When S_N at a c-type screw threading dislocation in GaN (#186) (Burgers vector b = [0001], ξ ∥ [0001], most stable core structure found, defect spacing of 10.4 Å along the dislocation line) is calculated with r2SCAN, the nearest-neighbour distance of S in the bulk, charge state +1 is 2.26 angstrom and the Lowdin charge of S, bulk defect in charge state +1 is -0.09 e.
When S substituting for As at the Ga core of a 90° Shockley partial in GaAs (#216) (Burgers vector 1/6⟨112⟩, line along ⟨110⟩, glide plane (111), core structure: glide set, with the double-period reconstruction, one defect per 16.0 Å of line) is calculated with r2SCAN, the shortest interatomic distance to S at the core in charge state +1 is 2.41 angstrom, the q_Löwdin(S) at the dislocation core, defect charge q = +1 is -0.11 e, the lowest-energy site to core center distance (q = +1) is 4.3 angstrom and the excess Voronoi volume of its most stable site in the clean dislocation core, for charge state +1 is -2.8 %.